We ran DFT-r2SCAN on Y3IrNi2Al3 (P-62m, no. 189) (in the unit cell of Y3IrPd2Al3) and found that its phonon-limited in-plane resistivity ρab at 300 K is 105.7 μΩ·cm, its phonon resistivity ρph parallel to c at T = 300 K is 33.71 μΩ·cm, its λep is 0.831 and its mean free path of electrons at 300 K is 3.019 nm.
When Zr3C2P (P63/mmc) is calculated with DFT-r2SCAN, the phonon-limited in-plane resistivity ρab at 300 K is 16.54 μΩ·cm, the phonon resistivity ρph parallel to c at T = 300 K is 103.3 μΩ·cm, the λep is 0.327 and the mean free path of electrons at 300 K is 8.562 nm.
We ran DFT-r2SCAN on La3ZnAl3Si2 (P-62m, no. 189) and found that its phonon-limited in-plane resistivity ρab at 300 K is 88.78 μΩ·cm, its phonon resistivity ρph parallel to c at T = 300 K is 115.5 μΩ·cm, its λep is 0.480 and its mean free path of electrons at 300 K is 4.148 nm.
When Cu5Mg (R32, no. 155) is calculated with DFT-r2SCAN, the phonon-limited in-plane resistivity ρab at 300 K is 4.447 μΩ·cm, the phonon resistivity ρph parallel to c at T = 300 K is 4.091 μΩ·cm, the λep is 0.221 and the mean free path of electrons at 300 K is 21.07 nm.
When BaCaMgAu2 (I-4m2) is calculated with DFT-r2SCAN, the phonon-limited in-plane resistivity ρab at 300 K is 35.22 μΩ·cm, the phonon resistivity ρph parallel to c at T = 300 K is 40.23 μΩ·cm, the λep is 0.459 and the mean free path of electrons at 300 K is 5.598 nm.
When Mo3AsP2 (P-6m2) is calculated with DFT-r2SCAN, the phonon-limited in-plane resistivity ρab at 300 K is 14.36 μΩ·cm, the phonon resistivity ρph parallel to c at T = 300 K is 10.77 μΩ·cm, the λep is 0.288 and the mean free path of electrons at 300 K is 9.277 nm.
When NiZnGa (P4_2/mmc, no. 131) is calculated with DFT-r2SCAN, the phonon-limited in-plane resistivity ρab at 300 K is 6.105 μΩ·cm, the phonon resistivity ρph parallel to c at T = 300 K is 10.02 μΩ·cm, the λep is 0.247 and the mean free path of electrons at 300 K is 15.96 nm.
When CaLaTeSe (R3m, no. 160) is calculated with DFT-r2SCAN, the phonon-limited in-plane resistivity ρab at 300 K is 51.62 μΩ·cm, the phonon resistivity ρph parallel to c at T = 300 K is 65.90 μΩ·cm, the λep is 0.466 and the mean free path of electrons at 300 K is 4.281 nm.
We ran DFT-PBEsol on Y2AsTe (R3m, no. 160) (in the unit cell of Sc2AsTe) and found that its phonon-limited in-plane resistivity ρab at 300 K is 19.60 μΩ·cm, its phonon resistivity ρph parallel to c at T = 300 K is 98.22 μΩ·cm, its λep is 0.230 and its mean free path of electrons at 300 K is 7.741 nm.
We ran DFT-PBEsol on BaZn2Si (R-3m, no. 166) (in the unit cell of BaCu2Si) and found that its phonon-limited in-plane resistivity ρab at 300 K is 31.30 μΩ·cm, its phonon resistivity ρph parallel to c at T = 300 K is 39.93 μΩ·cm, its λep is 0.723 and its mean free path of electrons at 300 K is 4.343 nm.
We ran DFT-r2SCAN on V2CuC (R-3m) and found that its phonon-limited in-plane resistivity ρab at 300 K is 41.50 μΩ·cm, its phonon resistivity ρph parallel to c at T = 300 K is 44.77 μΩ·cm, its λep is 0.673 and its mean free path of electrons at 300 K is 2.486 nm.
When Hf2CAs (P6_3/mmc, no. 194) is calculated with DFT-r2SCAN, the phonon-limited in-plane resistivity ρab at 300 K is 25.61 μΩ·cm, the phonon resistivity ρph parallel to c at T = 300 K is 93.58 μΩ·cm, the λep is 0.601 and the mean free path of electrons at 300 K is 4.262 nm.